Simulation summary

When amorphous W64B20N16 with one added Sb atom (relaxed from the largest voids, mean over sites) is calculated with r2SCAN (remark: a learned potential made the glass), the atoms-in-molecules (AIM) charge on Sb in its relaxed site is -0.07 e, the atomic volume of Sb at its relaxed site from Bader analysis is 19.3 Å3, the magnetic moment of Sb at rest (not at a saddle point) is 0 Bohr magnetons and the d_min(Sb–X) at rest, X = any neighbouring atom is 2.59 angstrom.

We ran HSE06 on r²SCAN geometries on a Zn atom (bonded to 4 O; 3.47 Å from the defect) at an O vacancy holding one H (charge +1; as H on metal; the missing O was bonded to 1 In and 3 Zn; nearest metals Zn at 2.1 Å, Zn at 2.2 Å, Zn at 2.4 Å, In at 2.4 Å and Zn at 3.1 Å) in amorphous In-Zn-O with In:Zn = 1:5 (remark: such values missed their lab check; a learned potential made the glass) and found that its ⁶⁷Zn quadrupolar coupling constant C_Q is -14.8 MHz.

When a pair made of a Zr dopant on an Al site and a Hf dopant on an Al site in α-Al2O3 (space group R-3c, rhombohedral) (charge +1, spin 1/2, about C3 symmetry, nucleus: Zr with 6 O at 2.02 to 2.18 Å, part of the defect and with the most spin) is calculated with DD-PBE0 on HSE06 geometries (remark: hardly checked against measurements for such a metal; much of the isotropic part may be the PAW potential's error; the isotropic part is numerically unsure by about 3 MHz; the orbital term is left out, and may be large; the isotropic part lacks core polarization), the ⁹¹Zr isotropic hyperfine coupling constant is 41.6 MHz.

When the Ge-Ge bond scission of the Ge model cluster GeH(GeH3)2-GeH3 by H3O⁺-mediated acid hydrolysis in water (3 further explicit waters, etchant at 1 mol/L, dissociative path) is calculated with PBE0-D3(BJ)/SMD//B3LYP-D4 (remark: this method missed its lab check; ωB97M-V's barriers for Ge and SiGe are far above those from measured etch rates), the Gibbs free energy of activation ΔG‡ at 25 °C for the greatest climb from the reactants or any previously reached minimum is 187.3 kJ/mol and the log10 of the per-bond transition state theory rate in s⁻¹ at 25 °C in 1 M etchant is -20.0.

We ran HSE06 on W on Hf's site next to a vacancy of O in HfZrO4 (space group Pc) (polar orthorhombic phase, Hf and Zr in alternate (001) planes, charge +1, spin 1/2, on the O site with 2 Hf and 2 Zr at a mean 2.19 Å, about C1 symmetry, nucleus: Hf with 7 O at 2.04 to 2.24 Å, 3.5 Å from the atom with the most spin) (remark: hardly checked against measurements for such a metal; the isotropic part lacks core polarization) and found that its ¹⁷⁷Hf isotropic hyperfine parameter a_iso is 16.0 MHz and its axial part (A∥ − A_iso)/2 of the ¹⁷⁷Hf hyperfine tensor is 0.74 MHz.

When Al(C2H5)3Br adsorbed on Al-terminated D023-ZrAl3(110) is calculated with optB88-vdW//rev-vdW-DF2 (remark: the same calculation in rev-vdW-DF2 missed its lab check), the E_f (vs. Al(s), HBr(g), CH4(g), H2(g)) is 1.28 eV.

We ran r²SCAN+rVV10 on polar orthorhombic Hf0.5Zr0.5O2 (space group Pca2_1) with 6.25% of the cations replaced by Ba and 12.5% by Ta (stress-free, one quasi-random Hf13Zr13Ta4Ba2O64 cell, uniform polarization reversal with the polar and spacer layers swapping roles) (remark: another path to the same state is lower) and found that its volume per cation at the transition state is 36.56 Å3 and its theoretical band-gap energy (at the transition state) is 3.79 eV.

When a Si dangling bond (backed by two Si and one O) with added S near the interface of HfO2 on Si(001) (0.5 Å into the Si from interface 1, the upper (001) face of Si against HfO2) is calculated with HSE06 (remark: one site in one model; a metastable level; a lower structure may be missing; the passivant also bonds to other atoms; this method missed its lab check), the thermodynamic charge-state transition energy (0/-1) from the top of the silicon valence band is 0.16 eV.

We ran r²SCAN+rVV10 on wurtzite AlN with Ca on 16.7% of the cation sites and Hf on 16.7% of the cation sites ((0001) film at -1% biaxial strain, one quasi-random Al32Ca8Hf8N48 cell, uniform polarization reversal through the layered hexagonal structure) and found that its volume per cation at the transition state is 21.80 Å3, its c/a ratio at the transition state is 1.447 and its theoretical band-gap energy (at the transition state) is 1.34 eV.

We ran rev-vdW-DF2 on the band of the in-plane vibration of H bonded to three Ir (the lower in wavenumber of 2 such; one mode per cell) at the reacting site before the step F* + H* → HF (earlier: HF dissociates at a bond to H) on bare Ir(111) (1.0 nm² cell) (remark: such values missed their lab check in r2SCAN+rVV10) and found that its harmonic normal-mode frequency is 594 cm^-1.

When interstitial hydrogen near the SiO2/Si(110) heterointerface (0.3 Å into the Si from interface 1, bonded to 1 Si at charge +1, bonded to 1 Si at charge -1) is calculated with TASK (remark: one site in one model; a metastable level in HSE06; its rebonding leaves an atom further out short of a bond; the same calculation in HSE06 missed its lab check), the thermodynamic charge-state transition energy (0/-1) from the top of the silicon valence band is 0.26 eV.

When S substituting for Ni at the coincidence interface of Si-terminated NiSi2(111) with N-terminated TiN(111) (substituting for Ni 2.0 Å from the interface plane, one solute atom per 0.88 nm², matched at 7:12 surface cells, rotated by 10.9°, TiN strained by -2.8% and -2.8%) is calculated with r2SCAN (remark: not checked against measurements; an idealized interface, with no sites tried inside the TiN), the segregation energy from substitutional solution in the NiSi2 bulk (negative when the solute is bound) is -2.49 eV.

We ran r2SCAN on an O atom (bonded to 3 Hf at 2.02 to 2.26 Å; 2.4 Å from the defect's centre; 4.5 Å into the monoclinic HfO2(010) from the electrode's outer plane) at an O vacancy (4.4 Å into the monoclinic HfO2(010) from the electrode's outer plane) in a stack of metal-insulator-metal stack of monoclinic (010) HfO2 with (001) TiN electrodes (remark: one small model of the interface; the stack has a lower, rebuilt form) and found that its ground-state atoms-in-molecules (AIM) charge on O is -1.36 e and its number of extra electrons on the core-ionised atom in bands within approximately 1 eV of the Fermi level is 0.00.

When rutile GeO2 (P42/mnm) with Nb on 6.25% of the Ge sites (2.2×10²¹ cm⁻³) (periodic array of neutral dopants, at the undoped r2SCAN lattice, no spin-orbit coupling) is calculated with TASK on r²SCAN geometries (remark: not checked against measurements), the spin magnetic moment per dopant atom is 1 Bohr magnetons, the spin magnetic moment at the Nb site is 0.82 Bohr magnetons and the moment carried by the atoms neighbouring niobium is -0.12 Bohr magnetons.

We ran RPBE//r²SCAN+rVV10 on the ligand transfer F* + CF3COOH → CF3COO* + HF, which hands CF3COO to a top Hf atom (originally bonded to 5 F and 3 O) on surface-fluorinated monoclinic HfO2(-111) (F coverage: 18.3 atoms/nm²) (1.31 nm² cell) (remark: not checked against measurements; the ligand ends on another atom; the starting site has a lower form; the surface is metastable, as it has a lower form) and found that its ΔEr from isolated reactants to desorbed products is 0.51 eV.

We ran HSE06+D3(BJ) on the W_Hf defect near the amorphous HfO2/1L WSe2 interface (5.9 Å into the amorphous HfO2 from interface 1, at a site bonded to 7 O) (remark: one site in one model; this method missed its lab check; includes rebonding) and found that its unrelaxed +1 → 0 transition level above the valence band of monolayer WSe2 is 1.73 eV, its E(q = 0, geometry of q = +1) − E(q = 0, relaxed geometry) is 1.14 eV, its unrelaxed 0 → +1 transition level above the valence band of monolayer WSe2 is -0.39 eV, its E(q = +1, geometry of q = 0) − E(q = +1, relaxed geometry) is 0.98 eV and its ΔQ between the relaxed geometries of charge states +1 and 0 is 16.6 amu^½ Å.